Simulation summary

transition-state theory on rev-vdW-DF2//r2SCAN+rVV10 predicts that MoOCl4 adsorbed on a full inhibitor layer of 3-hexyne (bound by hexyne → C6H9* + ½ H2; 3.3 per nm²) on bare Mo(110) surface (surface cell area 1.54 nm²) (remark: not checked against measurements; the adsorbed precursor is ionized, so this holds only at about one per cell; with estimated vibrations) has a molecular desorption activation energy from the local Arrhenius slope at 400 °C of 1.43 eV, a log10(k_des/s⁻¹) for molecular desorption at 250 °C of 2.8, a log10(k_des/s⁻¹) for molecular desorption at 400 °C of 5.9 and a log10(k_des/s⁻¹) for molecular desorption at 550 °C of 7.8.
transition-state theory on rev-vdW-DF2//r2SCAN+rVV10 gives dichlorobis(cyclopentadienyl)hafnium adsorbed on a full inhibitor layer of (dimethylamino)trimethylsilane (bound by SiMe3(NMe2) + H* → SiC3H9* + C2H7N; 2.5 per nm²), less one molecule per cell, on amorphous HfO2 with 6.7 OH per 100 Å² of surface (surface cell area 1.19 nm²) (remark: not checked against measurements; one patch of a glass that a learned potential made; with estimated vibrations) a molecular desorption activation energy from the local Arrhenius slope at 250 °C of 0.83 eV, a log10(k_des/s⁻¹) for molecular desorption at 150 °C of 7.7, a log10(k_des/s⁻¹) for molecular desorption at 250 °C of 9.6 and a log10(k_des/s⁻¹) for molecular desorption at 350 °C of 10.9.
transition-state theory on r2SCAN+rVV10 predicts that MoCl5 adsorbed on a full inhibitor layer of aniline (bound by aniline → C6H6N* + H*; 1.4 per nm²) on dehydrated a-SiO2 (1.4 free OH nm⁻², strained and exposed Si) (surface cell area 1.45 nm²) (remark: not checked against measurements; one patch of a glass that a learned potential made; the slab has a lower form; with estimated vibrations) has a molecular desorption activation energy from the local Arrhenius slope at 400 °C of 1.07 eV, a log₁₀ of the Arrhenius prefactor for desorption of the intact molecule, in s⁻¹, at 400 °C of 17.8, a log10(k_des/s⁻¹) for molecular desorption at 250 °C of 7.5, a log10(k_des/s⁻¹) for molecular desorption at 400 °C of 9.8 and a log10(k_des/s⁻¹) for molecular desorption at 550 °C of 11.3.
transition-state theory on optB88-vdW//r2SCAN+rVV10 gives tetrakis(dimethylamido)titanium adsorbed on amorphous Si3N4 with surface densities of 4.3 NH2 and 4.3 NH per nm² (surface cell area 1.16 nm²) (remark: not checked against measurements; one patch of a glass that a learned potential made; the slab has a lower form) a molecular desorption activation energy from the local Arrhenius slope at 250 °C of 1.03 eV, a log10(k_des/s⁻¹) for molecular desorption at 150 °C of 6.1, a log10(k_des/s⁻¹) for molecular desorption at 250 °C of 8.5, a log10(k_des/s⁻¹) for molecular desorption at 350 °C of 10.1 and a log10(k_des/s⁻¹) for molecular desorption at 450 °C of 11.2.
transition-state theory on r2SCAN+rVV10 predicts that (cyclopentadienyl)tris(dimethylamido)hafnium adsorbed on a full inhibitor layer of CF3COOH (bound by CF3COOH → C2O2F3* + ½ H2; 6.1 per nm²) on bare Cu(111) (1.48 nm² cell) (remark: not checked against measurements; the adsorbed precursor is ionized, so this holds only at about one per cell; with estimated vibrations) has a molecular desorption activation energy from the local Arrhenius slope at 250 °C of 0.93 eV, a log₁₀ of the Arrhenius prefactor for desorption of the intact molecule, in s⁻¹, at 250 °C of 19.1, a log10(k_des/s⁻¹) for molecular desorption at 150 °C of 8.0, a log10(k_des/s⁻¹) for molecular desorption at 250 °C of 10.2 and a log10(k_des/s⁻¹) for molecular desorption at 350 °C of 11.6.
transition-state theory on optB88-vdW//r2SCAN+rVV10 gives bis(tert-butylimido)bis(dimethylamido)molybdenum adsorbed on a full inhibitor layer of butanal (bound by butanal → C4H7O* + ½ H2; 4.0 per nm²), less one molecule per cell, on bare W(110) surface (surface cell area 1.48 nm²) (remark: not checked against measurements; with estimated vibrations) a molecular desorption activation energy from the local Arrhenius slope at 250 °C of 1.16 eV, a log10(k_des/s⁻¹) for molecular desorption at 150 °C of 5.9, a log10(k_des/s⁻¹) for molecular desorption at 250 °C of 8.5 and a log10(k_des/s⁻¹) for molecular desorption at 350 °C of 10.3.
transition-state theory on rev-vdW-DF2//r2SCAN+rVV10 predicts that (1-ethyl-1,4-cyclohexadiene)(ethylbenzene)ruthenium adsorbed on a full inhibitor layer of 3-hexyne (bound by hexyne → C6H9* + ½ H2; 2.8 per nm²), less one molecule per cell, on bare TiN(100) (1.78 nm² cell) (remark: not checked against measurements; with estimated vibrations) has a molecular desorption activation energy from the local Arrhenius slope at 250 °C of 0.74 eV, a log10(k_des/s⁻¹) for molecular desorption at 150 °C of 10.2, a log10(k_des/s⁻¹) for molecular desorption at 250 °C of 11.9 and a log10(k_des/s⁻¹) for molecular desorption at 350 °C of 13.0.
transition-state theory on optB88-vdW//r2SCAN+rVV10 predicts that tetrakis(dimethylamido)hafnium adsorbed on a full inhibitor layer of HCOOH (bound by HCOOH → CHO2* + ½ H2; 7.6 per nm²), less one molecule per cell, on bare Ru(0001) (1.57 nm² cell) (remark: not checked against measurements; with estimated vibrations) has a molecular desorption activation energy from the local Arrhenius slope at 250 °C of 0.98 eV, a log10(k_des/s⁻¹) for molecular desorption at 150 °C of 7.4, a log10(k_des/s⁻¹) for molecular desorption at 250 °C of 9.7 and a log10(k_des/s⁻¹) for molecular desorption at 350 °C of 11.2.
transition-state theory on HSE06-D3(BJ)//r2SCAN+rVV10 gives trimethylaluminium adsorbed on a full inhibitor layer of acetic acid (bound by AcOH + OH* → C2H3O2* + H2O; 5.4 per nm²) on amorphous Al2O3 with 7.2 OH per 100 Å² of surface (surface cell area 1.11 nm²) (remark: not checked against measurements; one patch of a glass that a learned potential made; the reference layer relaxed to a lower form; the slab has a lower form; with estimated vibrations) a molecular desorption activation energy from the local Arrhenius slope at 250 °C of 1.25 eV, a log10(k_des/s⁻¹) for molecular desorption at 150 °C of 4.1, a log10(k_des/s⁻¹) for molecular desorption at 250 °C of 7.0 and a log10(k_des/s⁻¹) for molecular desorption at 350 °C of 8.9.
transition-state theory on HSE06-D3(BJ)//r2SCAN+rVV10 gives bis(ethylcyclopentadienyl)ruthenium adsorbed on a full inhibitor layer of bis(dimethylamino)dimethylsilane (bound by SiMe2(NMe2)2 + 2 H* → SiC4H13N* + C2H7N; 2.0 per nm²), less one molecule per cell, on amorphous WO3 with 4.1 OH per nm² (a model of tungsten's native oxide) (1.46 nm² cell) (remark: not checked against measurements; one patch of a glass that a learned potential made; with estimated vibrations) a molecular desorption activation energy from the local Arrhenius slope at 250 °C of 1.08 eV, a log10(k_des/s⁻¹) for molecular desorption at 150 °C of 5.4, a log10(k_des/s⁻¹) for molecular desorption at 250 °C of 7.9 and a log10(k_des/s⁻¹) for molecular desorption at 350 °C of 9.5.
transition-state theory on rev-vdW-DF2//r2SCAN+rVV10 predicts that WCl5 adsorbed on Cu2O(100) with bridging OH at an areal density of 5.6/nm², standing in for copper's native oxide (surface cell area 1.43 nm²) (remark: not checked against measurements; a lower, reacted state exists; an electron probably moves on adsorption; includes a rearrangement of the surface) has a molecular desorption activation energy from the local Arrhenius slope at 250 °C of 1.45 eV, a log10(k_des/s⁻¹) for molecular desorption at 150 °C of 0.3, a log10(k_des/s⁻¹) for molecular desorption at 250 °C of 3.7, a log10(k_des/s⁻¹) for molecular desorption at 350 °C of 5.9 and a log10(k_des/s⁻¹) for molecular desorption at 450 °C of 7.5.